When the reaction O-[C5H13O2Si]* + Hf(NMe2)4 → O-Hf(NMe2)3* + [C5H13O2Si]NMe2 (Hf(NMe2)4 = tetrakis(dimethylamido)hafnium) at a full inhibitor layer of trimethoxy(propyl)silane (bound by Si(nPr)(OMe)3 + H* → SiC5H13O2* + CH4O; 2.8 per nm²), less one molecule per cell, on amorphous SiO2 with 4.1 OH per nm² (1.45 nm² cell) is calculated with r2SCAN+rVV10 (remark: not checked against measurements; an unconfirmed saddle; one patch of a glass that a learned potential made; the slab has a lower form), the transition-state energy (relative to the separated reactants) is 1.16 eV and the activation barrier (from the adsorbed state) is 2.05 eV.
When the reaction [S]* + Hf(OtBu)4 → OtBu* + [S]Hf(OtBu)3* (Hf(OtBu)4 = tetrakis(tert-butoxo)hafnium) at a full inhibitor layer of butanethiol (bound by BuSH → C4H9* + S* + ½ H2; 2.7 per nm²) on bare W(110) (1.48 nm² cell) is calculated with r2SCAN+rVV10 (remark: not checked against measurements), the transition-state energy (relative to the separated reactants) is 1.91 eV, the activation barrier (from the adsorbed state) is 2.85 eV, the reaction energy (from the separated reactants to the adsorbed products) is 1.53 eV and the reaction energy (from the separated reactants to the separated products) is 5.10 eV.
We ran optB88-vdW//r2SCAN+rVV10 on the reaction [C4H9S]* + MoO2Cl2 → Cl* + [C4H9S]MoO2Cl at a full inhibitor layer of butanethiol (bound by BuSH → C4H9S* + ½ H2; 6.1 per nm²), less one molecule per cell, on pristine Cu(111) (1.48 nm² periodic slab model) (remark: not checked against measurements; the top may be a constrained point on the way into the layer) and found that its transition-state energy (relative to the separated reactants) is -0.68 eV.
We ran r2SCAN+rVV10 on the reaction [C4H9S]* + Ru(tmm)(CO)3 → [C4H9S]Ru(tmm)(CO)2* + CO (Ru(tmm)(CO)3 = tricarbonyl(trimethylenemethane)ruthenium) at a full inhibitor layer of butanethiol (bound by BuSH + OH* → C4H9S* + H2O; 5.6 per nm²), less one molecule per cell, on Cu2O(100) with 5.6 bridging OH per nm² (a model of copper's native oxide) (1.43 nm² cell) (remark: not checked against measurements; from a constrained structure, not a true saddle) and found that its transition-state energy (relative to the separated reactants) is 3.48 eV and its activation barrier (from the adsorbed state) is 4.03 eV.
When the reaction Hf(NMe2)4 → C8H23HfN4* + H* (by C-H scission; Hf(NMe2)4 = tetrakis(dimethylamido)hafnium) at a full inhibitor layer of acetylacetone (enol) (bound by Hacac → C5H7O2* + ½ H2; 3.3 per nm²) on pristine Mo(110) (1.54 nm² periodic slab model) is calculated with rev-vdW-DF2//r2SCAN+rVV10 (remark: not checked against measurements), the transition-state energy (relative to the separated reactants) is 1.73 eV, the activation barrier (from the adsorbed state) is 2.37 eV and the shift of the transition-state energy by the inhibitor (inhibited less uninhibited surface, each at its best site) is 4.55 eV.
We ran rev-vdW-DF2//r2SCAN+rVV10 on the reaction SiMe2(NMe2)2 → SiMe2(NMe2)* + NMe2* (SiMe2(NMe2)2 = bis(dimethylamino)dimethylsilane) on amorphous MoO3 slab with a surface OH density of 4.1 per nm², modeling the native oxide on molybdenum (1.46 nm² periodic slab model) (remark: r2SCAN+rVV10 missed its lab check on barriers; a structure isn't fully relaxed; one patch of a glass that a learned potential made) and found that its transition-state energy (relative to the separated reactants) is 0.01 eV.
When the reaction Si-H* + Mo(C6H6)2 → Si-Mo(C6H6)(C6H6·H)* on H-passivated Si(100)-2×1 with each dimer atom bonded to one H (1.18 nm² periodic slab model) is calculated with optB88-vdW//r2SCAN+rVV10 (remark: r2SCAN+rVV10 missed its lab check on barriers; a lower path may exist; a structure isn't fully relaxed), the transition-state energy (relative to the separated reactants) is 1.38 eV.
When the reaction O-H* + Mo(MeCp)(CO)2(NO) → O-Mo(CO)2(NO)* + MeCpH (Mo(MeCp)(CO)2(NO) = dicarbonyl(methylcyclopentadienyl)(nitrosyl)molybdenum) at a full inhibitor layer of (dimethylamino)trimethylsilane (bound by SiMe3(NMe2) + H* → SiC3H9* + C2H7N; 2.7 per nm²), less one molecule per cell, on a-Al2O3 slab with 7.2 surface OH per nm² (1.11 nm² periodic slab model) is calculated with ωB97M-V//r2SCAN+rVV10 (remark: not checked against measurements; an unconfirmed saddle; one patch of a glass that a learned potential made; the slab has a lower form), the transition-state energy (relative to the separated reactants) is 1.08 eV, the activation barrier (from the adsorbed state) is 2.15 eV and the shift of the transition-state energy by the inhibitor (inhibited less uninhibited surface, each at its best site) is 0.46 eV.
We ran r2SCAN+rVV10 on the reaction O-[C5H13O2Si]* + HfCl4 → O-HfCl3* + [C5H13O2Si]Cl at a full inhibitor layer of trimethoxy(propyl)silane (bound by Si(nPr)(OMe)3 + H* → SiC5H13O2* + CH4O; 1.6 per nm²), less one molecule per cell, on a-Ta2O5 slab with 4.7 surface OH per nm² (1.27 nm² periodic slab model) (remark: not checked against measurements; one patch of a glass that a learned potential made; the slab has a lower form) and found that its transition-state energy (relative to the separated reactants) is 0.56 eV, its activation barrier (from the adsorbed state) is 2.41 eV, its reaction energy (from the separated reactants to the adsorbed products) is -1.00 eV and its reaction energy (from the separated reactants to the separated products) is 0.05 eV.
When the reaction N-H* + MoO2Cl2 → N-MoO2Cl* + HCl at a full inhibitor layer of acetic acid (bound by AcOH + NH2* → C2H3O2* + NH3; 4.3 per nm²), less one molecule per cell, on amorphous Si3N4 surface with 4.3 NH2 nm⁻² and 4.3 NH nm⁻² (1.16 nm² periodic slab model) is calculated with HSE06-D3(BJ)//r2SCAN+rVV10 (remark: not checked against measurements; its edge-sharing tetrahedra may be unusually reactive; one patch of a glass that a learned potential made; the slab has a lower form), the transition-state energy (relative to the separated reactants) is -0.23 eV, the activation barrier (from the adsorbed state) is 1.18 eV, the reaction energy (from the separated reactants to the adsorbed products) is -0.61 eV and the reaction energy (from the separated reactants to the separated products) is -0.22 eV.
When the reaction [CO2]H* + RuO4 → [CO2]ORuO2(OH)* at a full inhibitor layer of HCOOH (bound by HCOOH → CHO2* + ½ H2; 7.6 per nm²) on pristine Ru(0001) (1.57 nm² periodic slab model) is calculated with optB88-vdW//r2SCAN+rVV10 (remark: not checked against measurements), the transition-state energy (relative to the separated reactants) is -0.09 eV, the activation barrier (from the adsorbed state) is 1.14 eV and the reaction energy (from the separated reactants to the adsorbed products) is -1.89 eV.
We ran PBE0-D3(BJ) on r2SCAN+rVV10 geometries on the reaction Si-C + H2 → Si-H + H-C of one molecule with one Si-C bond in bridged organosilica glass (SiCOH) with 25% CH2 and 75% O bridges (simulated as Si32C16O48H32) (one site picked for a low-lying TS, d(Si–C) = 1.88 Å, attacked Si bound to 1 O + 3 C, leaving C to 2 H + 2 Si, ∠Si–C–X = 107°, 108°, 117°) (remark: barely checked against measurements; the glass is a bond-switching model; other bonds change too; probably about 0.2 eV too low, to judge by coupled cluster on molecules) and found that its transition-state energy (relative to the free gas and the empty glass) is 2.59 eV and its activation barrier (from the molecule's lowest state beside the bond) is 2.60 eV.
When the reaction O-H* + HfCpCl3 → O-HfCl3* + CpH (HfCpCl3 = trichloro(cyclopentadienyl)hafnium) at a full inhibitor layer of bis(dimethylamino)dimethylsilane (bound by SiMe2(NMe2)2 + H* → SiC4H12N* + C2H7N; 1.7 per nm²), less one molecule per cell, on a-HfO2 slab with 6.7 surface OH per nm² (1.19 nm² periodic slab model) is calculated with optB88-vdW//r2SCAN+rVV10 (remark: not checked against measurements; a higher saddle may lie on the way; an unconfirmed saddle; one patch of a glass that a learned potential made; other bonds change too), the transition-state energy (relative to the separated reactants) is -0.89 eV, the activation barrier (from the adsorbed state) is 0.42 eV and the shift of the transition-state energy by the inhibitor (inhibited less uninhibited surface, each at its best site) is 0.28 eV.
We ran r2SCAN+rVV10 on the reaction MoCl5 → MoCl4* + Cl* at a full inhibitor layer of butanal (bound by butanal → C4H7O* + ½ H2; 5.6 per nm²), less one molecule per cell, on pristine TiN(100) (1.78 nm² periodic slab model) (remark: not checked against measurements; from a constrained structure, not a true saddle) and found that its transition-state energy (relative to the separated reactants) is -1.45 eV and its shift of the transition-state energy by the inhibitor (inhibited less uninhibited surface, each at its best site) is 4.18 eV.
We ran PBE0-D3(BJ) on r2SCAN+rVV10 geometries on the reaction Si-Si + NH3 → Si-NH2 + H-Si of one molecule with one Si-Si bond in amorphous SiO_x (x = 1.5) in a supercell of composition Si44O66 (reaction at one typical bond 2.33 Å long, with 3 O and 1 Si around the attacked silicon and 1 O and 3 Si around the outgoing one, whose remaining bonds lie 104°, 108° and 114° from the reacting bond) (remark: barely checked against measurements; the glass is a bond-switching model; other bonds change too; probably about 0.2 eV too low, to judge by coupled cluster on molecules; the highest of 2 saddles) and found that its transition-state energy (relative to the free gas and the empty glass) is 2.58 eV.
We ran r2SCAN+rVV10 on the reaction Si-CH3 + H2O → Si-OH + CH4 of one molecule with one Si-CH3 bond in organosilicate glass (SiCOH) with one methyl group to three Si (modelled as Si30C10O55H30) (at one 1.83 Å bond picked as typical, with the attacked Si bonded to 3 O and 1 C, and the leaving C to 3 H and 1 Si at angles of 110°, 111° and 111° to the bond) (remark: barely checked against measurements; the glass is a bond-switching model; probably about 0.2 eV too low, to judge by coupled cluster on molecules) and found that its transition-state energy (relative to the free gas and the empty glass) is 1.68 eV and its activation barrier (from the molecule's lowest state beside the bond) is 2.15 eV.
We ran optB88-vdW//r2SCAN+rVV10 on the reaction Hf(OiPr)4 → Hf(OiPr)3* + OiPr* (Hf(OiPr)4 = tetraisopropoxohafnium) on OH-covered wurtzite CoO(0001) (5.7 bridging OH/nm²) as a model for the native oxide on Co (1.40 nm² periodic slab model) (remark: r2SCAN+rVV10 missed its lab check on barriers; the saddle may be that of another motion; this method nearly closes the oxide's gap) and found that its transition-state energy (relative to the separated reactants) is -2.04 eV.
When the reaction Si-O + H2S → Si-SH + H-O of one molecule with one Si-O bond in OSG network (SiCOH) of composition Si27C18O45H54 with 1.5 silicon atoms per CH3 group (lowest identified by screening such bonds) is calculated with PBE0-D3(BJ) on r2SCAN+rVV10 geometries (remark: barely checked against measurements; the glass is a bond-switching model; probably about 0.2 eV too low, to judge by coupled cluster on molecules), the transition-state energy (relative to the free gas and the empty glass) is 1.37 eV.
We ran RPBE//r2SCAN+rVV10 on the reaction PH3(g) → PH2* + H* (dissociative adsorption) at the two atoms of one dimer (bare Si and bare Si) on clean Si(001)-(2×1) surface with one Sn substituted just below the reaction site (2.36 nm² simulation cell) (remark: r2SCAN+rVV10 missed its lab check on barriers) and found that its transition-state energy (relative to the separated reactants) is -0.02 eV and its reverse barrier is 1.72 eV.
We ran rev-vdW-DF2//r2SCAN+rVV10 on the reaction [C2H3O2]* + HfCl4 → Cl* + [C2H3O2]HfCl3 at a full inhibitor layer of acetic acid (bound by AcOH + OH* → C2H3O2* + H2O; 3.4 per nm²) on OH-terminated a-WO3 (4.1 OH/nm²) as a model for tungsten native oxide (1.46 nm² periodic slab model) (remark: not checked against measurements; an unconfirmed saddle; one patch of a glass that a learned potential made) and found that its transition-state energy (relative to the separated reactants) is 0.89 eV and its activation barrier (from the adsorbed state) is 2.03 eV.
We ran PBE0-D3(BJ) on r2SCAN+rVV10 geometries on the reaction Si-N + HF → Si-F + H-N of one molecule with one Si-N bond in a-SiN:H ([H] = 20 at.%, cell composition Si44N62H26) (attack at the Si of one SiN4 unit, 1.76 Å bond taken as typical, leaving N shared by 3 Si at 120° and 122° to this bond) (remark: barely checked against measurements; the glass is a bond-switching model; probably about 0.2 eV too low, to judge by coupled cluster on molecules; the highest of 2 saddles; the attacked bond doesn't fully break; a higher saddle may lie on the way) and found that its transition-state energy (relative to the free gas and the empty glass) is 0.69 eV and its activation barrier (from the molecule's lowest state beside the bond) is 0.99 eV.